Simulation summary

r²SCAN+U gives Ni2WO5 (Cc, No. 9) a volume of 10.8 Å³ per atom. r²SCAN+U predicts that Cr2GeO5 (P-3m1, No. 164) has a largest atomic moment of 2.37 μB, a magnetisation of 0.00 T and a lead of parallel spins over the best other order of -11 meV per magnetic atom. r²SCAN+rVV10 gives Cu3AsP (Cmcm, No. 63) a calculated band gap of 0.00 eV. r²SCAN gives YZnGaO4 (P4122) a formation energy of -2.49 eV per atom. r²SCAN gives MgTa2O5 (Cmcm, No. 63) a density of 7.74 g/cm³, an energy above competing phases of 209 meV/atom and a cohesive energy of 6.75 eV/atom. r²SCAN+rVV10 gives CrBi3As (C2/m) a volume of 27.9 Å³ per atom. r²SCAN predicts that Tl2MnF6 (F-43m) has a formation energy of -2.31 eV per atom. r²SCAN+U gives VAsO4 (Pnma, No. 62) a volume of 11.8 Å³ per atom.